First-principles data

compound, symmetry, case, theory, remark, electron effective mass m* [mₑ], measured
Mg2CdI6, C2/m, -, GLLB-SC, -, 1.04, -
C10H6Cl2N2S2, P-1, -, HSE06+D3, -, 1.04, -
fergusonite LaNbO4, -, -, GGA-PBEsol, doubtful, 1.22, -
TiS3 (titanium sulfide), P2_1/m, "+3% shear, axes [010] and [001]", SCAN+rVV10, -, 0.87, -
ZnSnSSe, P6_3mc, -, r2SCAN+rVV10, -, 0.43, -
MgTa2O6 (magnesium tantalum oxide), P4_2/mnm, -, GGA-PBEsol, -, 1.42, -
15R-ZnS, R3m, "+1.5% shear, axes [1-100] and [11-20]", r²SCAN, -, 0.20, unstrained ZnS (phase not stated): electron mass 0.28 m_e (300 K)
CB4Cl6O, R3m, -, GLLB-SC, doubtful: the result may have an error that comes from the set-up or the analysis, 3.18, -
SnC (tin carbide), P6_3mc, "ε_[11-20] = +0.8%, uniaxial", LDA, -, 0.10, -
Y2MnS4 (yttrium manganese sulfide), Fd-3m, -, rSCAN, -, 0.29, -
MgZn3Se3Te, R3m, -, SOGGA, -, 0.10, -
Sn2Pb2SSe3, P3m1, at 3 GPa, TASK, -, 0.20, -
C22H18N4O6S2, P2_1/c, "ε_[100] = +1%, uniaxial", LDA, doubtful, 4.81, -
Pb4H8N2S2, C2/c, keeping the Sn4H8N2S2 lattice, HSE, -, 0.57, -
BaCdAsF, P4/nmm, "ε_[001] = +1.5%, uniaxial", MN15-L, -, 0.27, -
CaO (calcium oxide), -, (110)-plane biaxial strain: -3.6%, HSE12, -, 0.52, "unstrained CaO (phase not stated): electron mass 0.5 m_e (700 K, Hall mobility)"